{"compound": "Ge2 N2 O1", "space_group": "Cc, #9", "system": "+1% axial strain along [010] at fixed cross-section", "method": "GGA-PBEsol", "computed E_g (direct) [eV]": 2.582}